formula & space group & case & functional & remark & result & observed \\
\hline
theta-aluminum oxide & - & Hf atom occupying an Al lattice site (Hf$_{Al}$), charge 0, spin 1/2, on the Al site with 6 O at a mean 1.93 Å, about Cs symmetry, nucleus: O with 2 Al at 1.76 to 1.81 Å and 1 Hf at 2.04 Å, 2.04 Å from the atom with the most spin, mean of 2 alike & DD-PBE0 on HSE06 geometries & - & ¹⁷O isotropic hyperfine coupling constant -27.2 MHz; axial component of the ¹⁷O hyperfine tensor, (A∥ − A$_{iso}$)/2 -8.31 MHz; C$_Q$(¹⁷O) -1.40 MHz; Voronoi spin population of the atom 0.078 electrons & - \\
molybdenum phosphide & P$\bar{6}$m2 & Ta diffusion via vacancies, Mo-site species + V_Mo pair, chemical-potential range cut off by elemental precipitation or spontaneous vacancies, stability against other compounds not imposed & PBEsol on r2SCAN geometries & the same calculation in r2SCAN missed its lab check; a structure wasn't relaxed in its final electronic state; diffusion in real samples may be far faster & diffusion activation energy at the equilibrium vacancy concentration under Mo-rich conditions 6.60 eV; diffusion activation energy at the equilibrium vacancy concentration under P-rich conditions 5.07 eV & - \\
scandium trialuminide & Pm$\bar{3}$m & freestanding NW (wire axis ∥ [110], D = 2.03 nm), wire stoichiometry Al$_{82}$Sc$_{28}$, 110 atoms in the 1D unit cell, temperature 300 K, axial current flow & r2SCAN & not checked against measurements; a slightly lower magnetic state may exist & Sharvin conductance at a Fermi-level offset of -0.2 eV 15.4 G₀; Sharvin conductance at a Fermi-level offset of -0.1 eV 15.0 G₀; Sharvin conductance at a Fermi-level offset of +0.1 eV 12.5 G₀; Sharvin conductance at a Fermi-level offset of +0.2 eV 11.2 G₀ & - \\
amorphous 10:1:1 indium-gallium-zinc oxide & - & 12 O atoms (those within 4 Å of the defect) at an O vacancy (charge +2; the missing O was bonded to 3 In and 1 Ga; nearest metals Ga at 2.0 Å, In at 2.3 Å, In at 2.4 Å, In at 2.9 Å and In at 3.5 Å) & r2SCAN & not checked against measurements; a learned potential made the glass; includes a lasting rearrangement of the glass; without the cell's charged background, about 0.2 eV higher per unit of positive charge & mean initial-state chemical shift in O 1s binding energy with respect to the same sites in the defect-free host -0.05 eV & - \\
Al(CH$_3$CH(CH$_2$)CH$_3$)3F on Al-terminated D0_23 ZrAl$_3$(110) & - & - & RPBE//rev-vdW-DF2 & the same calculation in rev-vdW-DF2 missed its lab check & formation energy relative to Al(s), CH$_4$(g), HF(g) and H$_2$(g) 7.91 eV & - \\
amorphous oxide of In and Ga in the atomic ratio 2:1 & - & O atom (bonded to 3 In; 2.75 Å from the defect) at an O vacancy (charge +2; the missing O was bonded to 4 In; nearest metals In at 2.2 Å, In at 2.3 Å, In at 2.3 Å, In at 2.5 Å and In at 3.6 Å) & r2SCAN & such values missed their lab check; a learned potential made the glass & nuclear quadrupole coupling constant C_Q of ¹⁷O 4.25 MHz; electric-field-gradient (EFG) asymmetry η 0.78 & - \\
splitting of surface-bound SiF$_4$ into adsorbed SiF$_3$ and one fluorine adatom on the silicon-terminated (10$\bar{1}$2) face of NbSi$_2$ precovered with 5.2 chlorine atoms per square nanometer & - & slab cell with a surface area of 1.53 nm² & RPBE//rev-vdW-DF2 & - & reverse activation energy relative to the separately adsorbed products 1.67 eV; transition-state energy relative to the gas-phase reactant 1.62 eV; ΔΔE_TS (covered − clean, each vs. gas phase) 0.66 eV & - \\
monoclinic hafnia & - & pair made of a Sr atom occupying a Hf lattice site and a F atom occupying an O lattice site (Sr$_{Hf}$–F$_{O}$), charge 0, spin 1/2, on the O site with 3 Hf at a mean 2.08 Å, about C1 symmetry, nucleus: Hf with 7 O at 1.97 to 2.32 Å, 2.1 Å from the atom with the most spin & DD-PBE0 on HSE06 geometries & this charge is never the stable one & Voronoi spin population of the atom -0.012 electrons & - \\
amorphous 3:2:1 indium-gallium-zinc oxide & - & O atom (bonded to 3 In; 2.99 Å from the defect) at an O vacancy (charge +2; the missing O was bonded to 4 In; nearest metals In at 2.3 Å, In at 2.4 Å, In at 2.6 Å, In at 2.7 Å and Ga at 3.3 Å) & r2SCAN & such values missed their lab check; a learned potential made the glass; the structure isn't a minimum in HSE06 & nuclear quadrupole coupling constant C_Q of ¹⁷O 5.14 MHz; electric-field-gradient (EFG) asymmetry η 0.17 & - \\
clean tantalum (110) surface & - & ordered monolayer of the alcohol C10H5F17O (R-OH → RO* + ½ H2, R = 1H,1H,2H,2H-perfluorodecyl), grafting density 3.72 molecules/nm², 2 per simulation cell & rev-vdW-DF2 & this kind of calculation missed its lab check & monolayer height, measured from the uncoated surface's highest atom to the molecules' highest atom with H omitted 14.3 Å & - \\
cubic Sc2O3 & Ia-3 & interstitial C & DD-RSH-CAM & a lower state may be missing; the host's gap may be too wide; this method missed its lab check & (-1/-2) CTL above the VBM 5.49 eV; (-1/-2) CTL below the CBM 1.78 eV & - \\
Ta–O bond cleavage in TaO(OH)$_2$-OTaO(OH)$_2$ (a cluster model of Ta$_2$O$_5$) by H$_3$PO$_4$ in aqueous solution & - & microsolvated by 4 additional H2O, etchant at 1 M, associative route (new group binds the metal first), not the lowest identified & ωB97M-V/C-PCM//B3LYP-D4 & this method missed its lab check; the vibrations don't confirm a saddle; the metal has fewer neighbors than in many solids, so may react far more easily than its film; the metal may hold too few waters; ωB97M-V's barriers on metals are below measured ones; forms with a further bridge, which can be much lower, were left out & Gibbs energy of activation at 25 °C taken as the largest increase from the reactants or any preceding minimum 74.0 kJ mol⁻¹ & - \\
MgZnSe$_2$ & P$\bar{4}$m2 & interstitial Si (Si$_{i}$), alloy with ordered site occupancies & DD-RSH-CAM & a lower state may be missing; a charge may not be stable; this method missed its lab check & (+2/+1) CTL above the VBM 2.09 eV; (+2/+1) CTL below the CBM 1.66 eV; (+1/0) CTL above the VBM 2.09 eV; (+1/0) CTL below the CBM 1.66 eV & - \\
hafnium diboride & P6/mmm & AlB$_2$-type & PBEsol & - & length of lattice vector a 3.129 Å; c 3.454 Å & a = 3.14, c = 3.47 Å (C32) \\
titanium aluminide & P4/mmm & L1₀ lattice, sheared in the [11$\bar{2}$] direction on the (111) plane, remaining stresses relaxed & PBEsol & not checked against measurements; in r2SCAN an instability sets in before the peak & engineering shear strain γ$_m$ corresponding to the stress maximum 21 % & - \\
NH$_2$ adsorption on AlN(0001) with F coverage of three quarters relative to the top Al atoms & - & molecular adsorption, coverage 1.00 nm⁻² & ωB97M-V//r2SCAN+rVV10 & not checked against measurements; the slab has an unscreened polarization field; a bond of the surface opens & E$_{ads}$ (negative for stable adsorption) -2.16 eV & - \\